Calculated properties

When Fe3AlB4 in Pmmm is calculated with PET-OMat-S (machine-learned potential), the average volume per atom is 8.4 Å³/atom.